{"compound": "Mg₂HfZn₆", "space_group": "P6/mmm", "method": "HSE", "V/N [Å³/atom]": 17.1}
{"compound": "Au3Ag2", "space_group": "C2/m", "system": "at 8 GPa", "method": "r²SCAN", "V/N [Å³/atom]": 16.5}
{"compound": "ScAlSn", "space_group": "Cmcm", "method": "r²SCAN", "V/N [Å³/atom]": 21.2}
{"compound": "antiperovskite Ti₃AlC", "system": "+1.2% biaxial strain in the (001) plane", "method": "WC", "V/N [Å³/atom]": 14.6}
{"compound": "HgGaSbTe", "space_group": "R3m", "method": "GGA-PBEsol", "remark": "doubtful: it relaxed to a cell whose proportions differ from the given one's by over 8%", "V/N [Å³/atom]": 31.3}
{"compound": "ScO₂", "space_group": "C2/m", "method": "MS0", "V/N [Å³/atom]": 10.8}
{"compound": "AgAlSeTe", "space_group": "Cc", "method": "DFT-LDA", "V/N [Å³/atom]": 26.0}
{"compound": "TiNbRu₂", "space_group": "Cmcm", "method": "r²SCAN", "V/N [Å³/atom]": 15.1}
{"compound": "AlAu", "space_group": "Cm", "method": "BEEF-vdW", "V/N [Å³/atom]": 17.3}
{"compound": "YMoSn", "space_group": "P4/nmm", "method": "r²SCAN", "V/N [Å³/atom]": 22.5}
{"compound": "MgAu2S4", "space_group": "I41/a", "method": "WC", "V/N [Å³/atom]": 18.9}
{"compound": "GaAl2As3", "space_group": "I-4m2", "system": "-1% uniaxial strain along [001]", "method": "GGA-PBEsol", "V/N [Å³/atom]": 22.7}
{"compound": "ordered CuAlTe₀.₅Se₀.₅S", "space_group": "P1", "method": "PET-MAD-S 1.6 (machine-learned potential)", "V/N [Å³/atom]": 21.1}
{"compound": "CdHgZn₄S₆", "space_group": "P3m1", "method": "Stillinger-Weber (force field)", "V/N [Å³/atom]": 21.4}
{"compound": "AlB₂P₂As", "space_group": "Imm2", "system": "+0.5% biaxial strain in the (100) plane", "method": "MACE-MPA-0 (machine-learned potential)", "V/N [Å³/atom]": 15.1}
{"compound": "Cd₄Bi", "space_group": "P-3m1", "method": "HSE", "V/N [Å³/atom]": 24.9}
{"compound": "Ta₃Si", "space_group": "I4/mmm", "method": "r²SCAN", "V/N [Å³/atom]": 16.8}
{"compound": "Ag₅Sn", "space_group": "C2", "system": "-3% biaxial strain in the (100) plane", "method": "DFT-LDA", "V/N [Å³/atom]": 16.6}
{"compound": "KLaSn₂O₆", "space_group": "Imm2", "method": "r²SCAN", "V/N [Å³/atom]": 13.3}
{"compound": "Sn2PbSi", "space_group": "C2/m", "method": "DFT-LDA", "V/N [Å³/atom]": 30.0}
{"compound": "NbTiCN", "space_group": "R3m", "method": "TM", "V/N [Å³/atom]": 10.4}
{"compound": "Hf₄RhAu", "space_group": "P4/mmm", "method": "GGA-PBEsol", "V/N [Å³/atom]": 19.0}
{"compound": "Pb₃Hf₂O₇", "space_group": "I4/mmm", "method": "SevenNet-0 (machine-learned potential)", "V/N [Å³/atom]": 15.2}
{"compound": "SrZnNBr", "space_group": "R-3m", "method": "GGA-PBEsol", "V/N [Å³/atom]": 18.3}
{"compound": "VNb₂", "space_group": "Cmmm", "method": "MS1", "V/N [Å³/atom]": 16.4}
{"compound": "Sn₃PtS₃Se₅", "space_group": "P3m1", "method": "vdW-DF2", "V/N [Å³/atom]": 26.8}
{"compound": "AgCu2Sn", "space_group": "Amm2", "method": "r²SCAN", "V/N [Å³/atom]": 15.8}
{"compound": "ordered Ga₀.₁₂₅Al₀.₈₇₅N", "space_group": "Cmmm", "system": "+1% biaxial strain in the (001) plane", "method": "GGA-PBEsol", "V/N [Å³/atom]": 8.6}
{"compound": "Cu₃O", "space_group": "P-31m", "system": "at 6 GPa", "method": "r2SCAN+D4", "V/N [Å³/atom]": 10.2}
{"compound": "Ag2Ga2GeO6", "space_group": "C2/m", "method": "DFT-LDA", "V/N [Å³/atom]": 12.3}
{"compound": "V₂Pd₈NiRu", "space_group": "C2/m", "system": "+0.8% uniaxial strain along [010]", "method": "HSE", "V/N [Å³/atom]": 13.9}
{"compound": "BaSiSe₃", "space_group": "C2/m", "method": "HSE", "V/N [Å³/atom]": 29.4}